First-principles data

hydroxylated monoclinic HfO₂(001) with a bridging OH coverage of 7.6 per nm², in which 7.6 OH per nm² have been replaced by F, cell area 1.05 nm²; HSE06//r²SCAN+rVV10; shift of the vacuum level from the unmodified surface, relative to the potential deep in the slab: 0.89 eV
Si(100) slab with Br surface coverage of 6.8 atoms per square nanometre, built from the bare p(2×2) surface with buckled dimers, cell area 1.18 nm²; r²SCAN+rVV10 (remark: this method missed its lab check on level shifts); shift of the vacuum level from the unmodified surface, relative to the potential deep in the slab: 0.43 eV